Relaxed structures from a DFT study of interstitial Cu at the Σ7 (21-30) twin boundary in WC-type TaN

They can include metastable forms and reference structures, such as a clean host or a free molecule. Learned potentials proposed many of the starting structures, and made any amorphous part.

A slab (CuN104Ta104, net moment 3.2 μB), relaxed in r2SCAN with the first 28 atoms held:
209
Lattice="5.7695 7.7693 0 -5.7695 7.7693 0 0 0 38.08" pbc="T T F"
Ta -1.44 5.169 16.648
Ta 1.444 5.169 16.648
Ta -1.441 12.938 16.648
Ta 1.444 12.938 16.648
N -4.325 9.43 16.895
N -1.441 9.43 16.895
N 1.444 9.43 16.895
N 4.329 9.43 16.895
Ta 0.002 0.177 17.309
N 0.002 3.797 17.265
Ta -2.883 7.946 17.309
Ta 0.002 7.946 17.309
Ta 2.886 7.946 17.309
N -2.883 11.566 17.265
N 0.002 11.566 17.265
N 2.886 11.566 17.265
Ta -1.44 2.842 18.586
Ta 1.444 2.842 18.586
Ta -1.441 10.611 18.586
Ta 1.444 10.611 18.586
N -1.44 4.866 19.39
N 1.444 4.866 19.39
N -1.441 12.635 19.39
N 1.444 12.635 19.39
Ta -4.325 6.804 19.675
Ta -1.44 6.804 19.675
Ta 1.444 6.804 19.675
Ta 4.328 6.804 19.675
N -1.441 2.68 6.497
N 1.444 2.679 6.497
N -1.441 10.449 6.497
N 1.444 10.449 6.497
Ta -4.326 8.597 6.691
Ta -1.441 8.597 6.691
Ta 1.444 8.597 6.691
Ta 4.328 8.597 6.691
N -1.441 5.184 7.614
N 1.444 5.184 7.614
N -1.441 12.954 7.614
N 1.444 12.954 7.614
Ta 0.001 3.586 7.689
Ta -2.883 11.355 7.689
Ta 0.001 11.355 7.689
Ta 2.886 11.355 7.689
N -4.325 7.903 8.546
N -1.441 7.903 8.546
N 1.444 7.903 8.546
N 4.329 7.903 8.546
Ta -2.883 6.258 8.695
Ta 0.002 6.258 8.695
Ta 2.886 6.258 8.695
Ta 0.001 14.028 8.695
N -1.441 2.969 9.335
N 1.444 2.969 9.335
N -1.441 10.738 9.335
N 1.444 10.738 9.335
Ta 0.002 1.299 9.643
Ta -2.883 9.069 9.643
Ta 0.002 9.069 9.643
Ta 2.886 9.069 9.643
N -1.441 5.742 10.336
N 1.444 5.742 10.336
N -1.441 13.511 10.336
N 1.444 13.511 10.336
Ta -2.883 4.073 10.634
Ta 0.002 4.073 10.634
Ta 2.886 4.073 10.634
Ta 0.002 11.843 10.634
N -4.326 8.523 11.267
N -1.441 8.523 11.267
N 1.444 8.523 11.267
N 4.329 8.523 11.267
Ta -2.883 6.853 11.597
Ta 0.002 6.853 11.597
Ta 2.886 6.853 11.597
Ta 0.001 14.622 11.597
N -1.441 3.522 12.234
N 1.444 3.522 12.234
N -1.441 11.291 12.234
N 1.444 11.291 12.234
Ta 0.002 1.853 12.55
Ta -2.883 9.622 12.55
Ta 0.002 9.622 12.55
Ta 2.886 9.622 12.55
N -4.325 6.285 13.201
N -1.441 6.285 13.201
N 1.444 6.285 13.201
N 4.329 6.285 13.201
Ta -2.883 4.621 13.546
Ta 0.002 4.622 13.546
Ta 2.886 4.621 13.546
Ta 0.002 12.391 13.546
N -4.326 9.076 14.144
N -1.441 9.076 14.144
N 1.444 9.076 14.144
N 4.329 9.076 14.144
Ta -2.883 7.4 14.475
Ta 0.002 7.4 14.475
Ta 2.886 7.4 14.475
Ta 0.002 15.169 14.475
N -1.441 3.967 14.973
N 1.444 3.967 14.973
N -1.441 11.736 14.973
N 1.444 11.736 14.973
Ta 0.002 2.435 15.482
Ta -2.883 10.204 15.482
Ta 0.002 10.204 15.482
Ta 2.886 10.204 15.482
N -4.325 7.06 15.993
N -1.441 7.06 15.993
N 1.444 7.061 15.993
N 4.329 7.06 15.993
N -1.44 2.619 20.654
N 1.444 2.619 20.654
N -1.44 10.388 20.654
N 1.444 10.388 20.654
Ta -2.883 4.212 20.8
Ta 0.002 4.212 20.801
Ta 2.886 4.212 20.801
Ta 0.002 11.982 20.8
N -4.325 7.663 21.545
N -1.44 7.663 21.546
N 1.444 7.663 21.546
N 4.329 7.663 21.546
Ta 0.002 1.48 21.739
Ta -2.883 9.249 21.739
Ta 0.002 9.249 21.739
Ta 2.886 9.249 21.74
N -1.441 4.839 22.408
N 1.444 4.839 22.408
N -1.441 12.608 22.408
N 1.444 12.608 22.408
Ta -2.883 6.501 22.68
Ta 0.002 6.501 22.681
Ta 2.886 6.501 22.681
Ta 0.002 14.27 22.68
N -1.441 2.042 23.363
N 1.444 2.042 23.363
N -1.44 9.811 23.363
N 1.444 9.811 23.363
Ta 0.002 3.719 23.689
Ta -2.883 11.488 23.689
Ta 0.002 11.489 23.689
Ta 2.886 11.489 23.689
N -4.325 7.047 24.305
N -1.441 7.047 24.305
N 1.444 7.047 24.306
N 4.329 7.047 24.305
Ta 0.001 0.947 24.639
Ta -2.883 8.716 24.639
Ta 0.002 8.717 24.64
Ta 2.886 8.717 24.64
N -1.441 4.267 25.285
N 1.444 4.267 25.285
N -1.44 12.037 25.285
N 1.444 12.037 25.285
Ta -2.882 5.944 25.579
Ta 0.002 5.942 25.579
Ta 2.886 5.942 25.579
Ta 0.001 13.713 25.579
N -4.325 9.29 26.254
N -1.439 9.29 26.253
N 1.444 9.29 26.253
N 4.328 9.29 26.253
Ta 0.001 3.173 26.602
Ta -2.882 10.942 26.601
Ta 0.002 10.943 26.6
Ta 2.886 10.943 26.6
N -4.325 6.499 27.162
N -1.439 6.496 27.161
N 1.444 6.493 27.159
N 4.328 6.496 27.161
Ta 0.002 0.405 27.53
Ta -2.883 8.174 27.53
Ta 0.003 8.168 27.533
Ta 2.885 8.168 27.533
N -1.443 3.827 28.089
N 1.444 3.827 28.09
N -1.438 11.596 28.089
N 1.444 11.598 28.087
Ta -2.881 5.403 28.438
Ta 0.002 5.397 28.443
Ta 2.886 5.397 28.443
Ta 0 13.172 28.438
N -1.438 8.514 29.043
N 1.444 8.498 29.049
N 4.326 8.514 29.043
N -4.325 8.521 29.053
Ta -1.432 2.616 29.781
Ta 1.444 2.621 29.776
N -4.325 6.068 29.847
N 1.444 6.072 29.838
Ta -1.449 10.385 29.781
Ta 1.445 10.373 29.765
N -1.443 6.072 29.851
N 4.331 6.072 29.85
Ta -2.871 7.589 30.329
Ta 0.002 7.56 30.335
Ta 2.886 7.56 30.335
Ta -0.01 15.359 30.329
N -0.004 3.854 30.751
N -2.877 11.624 30.75
N -0.009 11.566 30.791
N 2.897 11.565 30.793
Ta 1.444 12.812 31.52
Ta -1.389 5.168 31.593
Ta 1.444 5.219 31.604
Ta -1.493 12.938 31.593
Cu -4.325 7.478 32.492

A slab (CuN104Ta104, net moment 2.8 μB), relaxed in r2SCAN with the first 28 atoms held:
209
Lattice="5.7695 7.7693 0 -5.7695 7.7693 0 0 0 38.08" pbc="T T F"
Ta -1.44 5.169 16.648
Ta 1.444 5.169 16.648
Ta -1.441 12.938 16.648
Ta 1.444 12.938 16.648
N -4.325 9.43 16.895
N -1.441 9.43 16.895
N 1.444 9.43 16.895
N 4.329 9.43 16.895
Ta 0.002 0.177 17.309
N 0.002 3.797 17.265
Ta -2.883 7.946 17.309
Ta 0.002 7.946 17.309
Ta 2.886 7.946 17.309
N -2.883 11.566 17.265
N 0.002 11.566 17.265
N 2.886 11.566 17.265
Ta -1.44 2.842 18.586
Ta 1.444 2.842 18.586
Ta -1.441 10.611 18.586
Ta 1.444 10.611 18.586
N -1.44 4.866 19.39
N 1.444 4.866 19.39
N -1.441 12.635 19.39
N 1.444 12.635 19.39
Ta -4.325 6.804 19.675
Ta -1.44 6.804 19.675
Ta 1.444 6.804 19.675
Ta 4.328 6.804 19.675
N -1.441 2.682 6.497
N 1.444 2.682 6.497
N -1.441 10.451 6.497
N 1.444 10.451 6.497
Ta -4.326 8.6 6.69
Ta -1.441 8.6 6.69
Ta 1.443 8.6 6.69
Ta 4.328 8.6 6.69
N -1.441 5.185 7.614
N 1.444 5.185 7.614
N -1.441 12.954 7.614
N 1.444 12.954 7.614
Ta 0.001 3.587 7.689
Ta -2.883 11.356 7.689
Ta 0.001 11.356 7.689
Ta 2.886 11.356 7.689
N -4.325 7.903 8.545
N -1.441 7.903 8.545
N 1.444 7.903 8.545
N 4.329 7.903 8.545
Ta -2.883 6.259 8.696
Ta 0.002 6.259 8.696
Ta 2.886 6.259 8.696
Ta 0.002 14.028 8.696
N -1.441 2.969 9.335
N 1.444 2.969 9.335
N -1.441 10.738 9.335
N 1.444 10.738 9.335
Ta 0.002 1.299 9.643
Ta -2.883 9.069 9.643
Ta 0.002 9.069 9.643
Ta 2.886 9.069 9.643
N -1.441 5.742 10.337
N 1.444 5.742 10.337
N -1.441 13.511 10.337
N 1.444 13.511 10.337
Ta -2.883 4.073 10.634
Ta 0.002 4.073 10.634
Ta 2.886 4.073 10.634
Ta 0.002 11.843 10.634
N -4.326 8.523 11.267
N -1.441 8.523 11.267
N 1.444 8.523 11.267
N 4.329 8.523 11.267
Ta -2.883 6.853 11.597
Ta 0.001 6.853 11.597
Ta 2.886 6.853 11.597
Ta 0.002 14.623 11.597
N -1.441 3.522 12.234
N 1.444 3.522 12.234
N -1.441 11.291 12.234
N 1.444 11.291 12.234
Ta 0.002 1.853 12.55
Ta -2.883 9.622 12.55
Ta 0.002 9.622 12.55
Ta 2.886 9.622 12.55
N -4.325 6.285 13.202
N -1.441 6.285 13.202
N 1.444 6.285 13.202
N 4.329 6.285 13.202
Ta -2.883 4.621 13.546
Ta 0.002 4.622 13.546
Ta 2.886 4.621 13.546
Ta 0.002 12.391 13.546
N -4.326 9.076 14.144
N -1.441 9.076 14.144
N 1.444 9.076 14.144
N 4.329 9.076 14.144
Ta -2.883 7.4 14.475
Ta 0.002 7.4 14.475
Ta 2.886 7.4 14.475
Ta 0.002 15.169 14.475
N -1.441 3.967 14.973
N 1.444 3.967 14.973
N -1.441 11.736 14.973
N 1.444 11.736 14.973
Ta 0.002 2.435 15.482
Ta -2.883 10.204 15.482
Ta 0.002 10.204 15.482
Ta 2.886 10.204 15.482
N -4.325 7.06 15.993
N -1.441 7.06 15.993
N 1.444 7.061 15.993
N 4.329 7.06 15.993
N -1.44 2.619 20.654
N 1.444 2.619 20.654
N -1.441 10.388 20.654
N 1.444 10.388 20.654
Ta -2.883 4.212 20.801
Ta 0.002 4.212 20.801
Ta 2.887 4.212 20.801
Ta 0.002 11.982 20.801
N -4.325 7.663 21.546
N -1.441 7.663 21.546
N 1.444 7.662 21.545
N 4.329 7.662 21.545
Ta 0.002 1.48 21.739
Ta -2.883 9.249 21.74
Ta 0.002 9.249 21.739
Ta 2.887 9.249 21.739
N -1.441 4.839 22.407
N 1.444 4.839 22.408
N -1.441 12.608 22.408
N 1.444 12.608 22.407
Ta -2.883 6.501 22.681
Ta 0.002 6.501 22.681
Ta 2.887 6.501 22.68
Ta 0.002 14.27 22.681
N -1.44 2.042 23.362
N 1.445 2.042 23.364
N -1.441 9.811 23.364
N 1.443 9.811 23.362
Ta 0.002 3.719 23.689
Ta -2.883 11.488 23.689
Ta 0.002 11.488 23.689
Ta 2.887 11.488 23.688
N -4.325 7.047 24.306
N -1.44 7.047 24.306
N 1.444 7.046 24.305
N 4.329 7.046 24.305
Ta 0.003 0.947 24.64
Ta -2.883 8.717 24.642
Ta 0.001 8.716 24.64
Ta 2.886 8.716 24.636
N -1.44 4.267 25.284
N 1.444 4.267 25.285
N -1.441 12.036 25.285
N 1.444 12.036 25.284
Ta -2.883 5.942 25.579
Ta 0.001 5.942 25.58
Ta 2.887 5.942 25.579
Ta 0.003 13.712 25.58
N 1.442 9.289 26.25
N 4.331 9.289 26.25
N -4.324 9.29 26.255
N -1.442 9.29 26.255
Ta 0.003 3.174 26.6
Ta -2.883 10.943 26.604
Ta 0.001 10.943 26.6
Ta 2.887 10.942 26.599
N -4.324 6.494 27.16
N -1.442 6.494 27.16
N 1.444 6.496 27.161
N 4.329 6.496 27.161
Ta 0.004 0.402 27.534
Ta -2.883 8.167 27.538
Ta 0 8.171 27.534
Ta 2.887 8.172 27.516
N -1.437 3.827 28.085
N 1.444 3.829 28.09
N -1.441 11.598 28.09
N 1.441 11.596 28.085
Ta -2.883 5.395 28.441
Ta 0.003 5.401 28.444
Ta 2.887 5.405 28.444
Ta 0.001 13.17 28.444
N 1.438 8.519 29.036
N 4.335 8.519 29.036
N -4.325 8.5 29.055
N -1.441 8.5 29.055
Ta -1.448 2.618 29.773
Ta 1.443 2.609 29.773
N -4.326 6.068 29.84
N -1.44 6.068 29.84
Ta -1.439 10.378 29.773
Ta 1.452 10.387 29.773
N 1.45 6.076 29.862
N 4.323 6.076 29.862
Ta -2.883 7.549 30.343
Ta -0.002 7.569 30.342
Ta 2.887 7.622 30.295
Ta 0.006 15.338 30.342
N 2.887 11.626 30.739
N -0.012 3.808 30.768
N -2.883 11.575 30.803
N 0.016 11.578 30.767
Ta 1.39 5.085 31.557
Ta -1.472 5.2 31.6
Ta -1.386 12.854 31.557
Ta 1.475 12.969 31.6
Cu 2.887 6.85 32.727
